Calculated properties

Zn2Au2MgLa [P-3m1, no. 164]
functional: DFT-r2SCAN
computed band gap in the presence of spin-orbit coupling: 0.00 eV

PbFrI2Br [P4/mmm, no. 123]
functional: r²SCAN+rVV10 shifted to the HSE06 gap
refractive index for 589 nm light polarised normal to the c axis: 2.75
refractive index along the c axis at 589 nm: 2.40

MnHf3Sc3Sb2 [P-62m, no. 189]
functional: DFT-r2SCAN
electric field gradient (EFG) V_zz at scandium nuclei: -3.20 ×10²¹ V/m²
scandium electric field gradient (EFG) asymmetry parameter: 0.54
magnitude of C_Q(Sc): 17.0 MHz
highest NQR transition frequency for Sc: 3.54 MHz
electric field gradient (EFG) V_zz at hafnium nuclei: -5.94 ×10²¹ V/m²
hafnium electric field gradient (EFG) asymmetry parameter: 0.59

MgMnC2O6 [R-3, no. 148]
functional: r²SCAN+U
in-plane (ab) hole effective mass: 5.9 m₀

Ta2FeS6 [C2/m, no. 12]
functional: r²SCAN+rVV10
theoretical density: 5.85 g/cm3

Al2Pd2Ca3 [Pbcm, no. 57]
functional: DFT-r2SCAN
electric field gradient (EFG) V_zz at palladium nuclei: 10.1 ×10²¹ V/m²
palladium electric field gradient (EFG) asymmetry parameter: 0.91
magnitude of C_Q(Pd): 161 MHz
highest NQR transition frequency for Pd: 43.2 MHz

RhMg2Sr [Cmcm, no. 63]
functional: DFT-r2SCAN
CIELAB lightness L*: 82
CIE a*: 0.00
colour coordinate b*: 2
C*: 2

InNb3Ta [C2/m, no. 12]
functional: DFT-r2SCAN
mean atomic volume: 18.7 Å³/atom

ZrScGe2 [Amm2, no. 38]
functional: DFT-r2SCAN
⟨V_Bader⟩(Sc): 11.6 Å^3
⟨V_Bader⟩(Zr): 16.0 Å^3
⟨V_Bader⟩(Ge): 24.0 Å^3

Ca4PtZn [C2/c]
functional: DFT-r2SCAN
partial DOS of Ca 3d states at E_F per eV and Ca atom: 0.51
partial DOS of Pt 5d states at E_F per eV and Pt atom: 0.10
partial DOS of Zn 3d states at E_F per eV and Zn atom: 0.004

Mn3NiPt4 [Cmmm]
functional: DFT-r2SCAN
saturation magnetisation μ_0M_s: 0.54 T
Fermi-level spin polarization: -25 %

Sr3C3Te [P-6m2, no. 187]
functional: DFT-r2SCAN
E(VB) − E(VB−1): 0.00 eV

RhBaP [Cmce, no. 64]
functional: DFT-r2SCAN
partial DOS of Ba 5d states at E_F per eV and Ba atom: 0.64
partial DOS of Rh 4d states at E_F per eV and Rh atom: 0.97
partial DOS of P 3p states at E_F per eV and P atom: 0.61

PdCoGe2 [Pmc21, no. 26]
functional: DFT-r2SCAN
G: 76.0 GPa
tensile modulus: 193 GPa
Poisson's ratio σ: 0.27
theoretical density: 8.88 g/cm3
bulk modulus of elasticity: 138 GPa
universal elastic anisotropy index: 0.60

AlRuCoTi [F-43m, no. 216]
functional: DFT-r2SCAN
average QTAIM charge of Ti: 1.45 e
average QTAIM charge of Co: -1.15 e
average QTAIM charge of Ru: -2.15 e
average QTAIM charge of Al: 1.85 e

CuZrF6 (copper(II) hexafluorozirconate) [I4/mmm, no. 139]
functional: r²SCAN+U
Cu 3d orbital occupancy per atom: 9.0
DOS-weighted average of E − E_VBM over occupied Cu 3d states: -2.78 eV
Zr 4d orbital occupancy per atom: 1.5
DOS-weighted average of E − E_VBM over occupied Zr 4d states: -3.78 eV
F 2p orbital occupancy per atom: 5.6
DOS-weighted average of E − E_VBM over occupied F 2p states: -2.88 eV